compound & system & theory & remark & result \\
\hline
bare Al(111) & ordered monolayer of the phosphonic acid C8H19O3P (R-PO(OH)2 → RPO3H* + ½ H2, R = octyl) & rev-vdW-DF2 & not checked against measurements; a thicker slab binds a little more weakly; a small difference, which magnifies errors & reaction energy per additional molecule as coverage goes from 3.63 to 4.15 nm⁻² (negative if favourable) -2.8 eV; reaction energy per additional molecule as coverage goes from 4.15 to 4.84 nm⁻² (negative if favourable) -2.8 eV \\
clean Ir(111) & ordered monolayer of the phosphonic acid C12H24F3O3P (R-PO(OH)2 → RPO3H* + ½ H2, R = 12,12,12-trifluorododecyl) & rev-vdW-DF2 & not checked against measurements; a thicker slab probably binds a little more strongly; a small difference, which magnifies errors & reaction energy per additional molecule as coverage goes from 3.14 to 3.93 nm⁻² (negative if favourable) -2.3 eV; reaction energy per additional molecule as coverage goes from 3.93 to 4.49 nm⁻² (negative if favourable) -2.0 eV \\
clean rutile SnO$_2$(110) slab & ordered monolayer of the alcohol C12H26O (R-OH → RO* + H*, R = dodecyl, H* on a surface anion) & optB88-vdW on rev-vdW-DF2 geometries & not checked against measurements; sensitive to the slab's thickness; a small difference, which magnifies errors; at one density or more, protons moved, so the layer isn't quite the equation's product & reaction energy per additional molecule as coverage goes from 3.11 to 4.66 nm⁻² (negative if favourable) -2.0 eV \\
uncoated AlN(10$\bar{1}$0) substrate & ordered monolayer of the phosphonic acid C11H25O4P (R-PO(OH)2 → RPO3H* + H*, R = 11-hydroxyundecyl, H* on a surface anion) & optB88-vdW on rev-vdW-DF2 geometries & not checked against measurements; a small difference, which magnifies errors; at one density or more, protons moved, so the layer isn't quite the equation's product; at one density or more, the molecules pull a cation off the surface, and may etch it & reaction energy per additional molecule as coverage goes from 3.24 to 4.32 nm⁻² (negative if favourable) -4.7 eV \\
ZrO$_2$(001) (monoclinic, clean surface) & ordered monolayer of the carboxylic acid C13H26O2 (R-COOH → RCOO* + H*, R = dodecyl, H* on a surface anion) & rev-vdW-DF2 & not checked against measurements; the surface may rebuild to a lower form; a small difference, which magnifies errors; at one density or more, includes a rearrangement of the surface & reaction energy per additional molecule as coverage goes from 2.48 to 3.73 nm⁻² (negative if favourable) -3.1 eV \\
bare Au(111) & ordered monolayer of the thiol C11H22S (R-SH → RS* + ½ H2, R = undec-10-enyl) & r2SCAN+rVV10 on rev-vdW-DF2 geometries & not checked against measurements; without the metal adatoms that real thiolates bind; without the herringbone reconstruction; a small difference, which magnifies errors & reaction energy per additional molecule as coverage goes from 3.92 to 4.58 nm⁻² (negative if favourable) -1.4 eV; reaction energy per additional molecule as coverage goes from 4.58 to 5.49 nm⁻² (negative if favourable) -0.7 eV \\
hydroxylated wurtzite ZnO(0001), with 5.6 bridging OH per nm² & ordered monolayer of the silanetriol C10H7F17O3Si (O-H* + R-Si(OH)3 → O-Si(OH)2R* + H2O, R = 1H,1H,2H,2H-perfluorodecyl) & rev-vdW-DF2 & not checked against measurements; the polar slab has an unscreened field; the silanes aren't cross-linked; a small difference, which magnifies errors; at one density or more, protons moved, so the layer isn't quite the equation's product; at one density or more, includes a rearrangement of the surface & reaction energy per additional molecule as coverage goes from 2.22 to 2.77 nm⁻² (negative if favourable) -4.4 eV; reaction energy per additional molecule as coverage goes from 2.77 to 3.70 nm⁻² (negative if favourable) -0.3 eV \\